Computed values

At the r²SCAN+SOC level, cubic perovskite AlBiO3 (under 10 GPa) shows an average electron effective mass of 0.22 m₀.

According to rev-vdW-DF2, monoclinic HfPtSe4 (space group C2/m, No. 12) (biaxially strained by -2.4% in the (100) plane) has a DOS within ~0.2 eV of EF of 0.178 states/eV per atom, an E(ε) − E(0) of 10.01 meV per atom and an average in-plane stress (σxx + σyy)/2 (tensile > 0) of -2.756 GPa.

At the PBEsol level, rhombohedral CdHgZn3S5 (space group R3m, No. 160) shows an atomic volume of 21.5 Å3/atom.

At the PBE level, monoclinic Ge3Si3N8 (space group Pm, No. 6) shows an average electron effective mass of 0.41 m₀.

According to BLYP, CsAuAgCl3 (space group Ama2) (remark: doubtful) has a directional harmonic mean hole mass ⟨1/mh*⟩⁻¹ of 3.500 m₀.

According to SevenNet-0 (machine-learned potential), trigonal SnSiO4 (space group P-3m1, No. 164) (remark: without LO-TO splitting) has a highest Γ-point phonon frequency of 1128 cm-1.

According to HSE06@PBE, monoclinic In2GaYN4 (space group Pm, No. 6) (-2% uniaxial deformation along [001]) has a calculated bandgap of 1.71 eV.

According to TPSS, P (space group Cmce) (+1% biaxial strain in the (010) plane, other dimensions held) has a DOS within ~0.2 eV of EF of 0.035 states/eV per atom.